Computed values

Crystal	Space group	Method	G$_{H}$ [GPa]	Young's modulus E in the Hill approximation [GPa]	Elastic constant C$_{11}$ [GPa]	Elastic constant C$_{12}$ [GPa]	Elastic constant C$_{13}$ [GPa]	Elastic constant C$_{33}$ [GPa]
Sc4C2SSe	P-6m2	MACE-MPA-0 (machine-learned potential)	86.64	211.8	244.2	69.04	66.02	254.5
NbPdZn2	P4/mmm	PET-MAD-S 1.6 (machine-learned potential)	38.21	104.9	196.7	87.07	128.8	151.4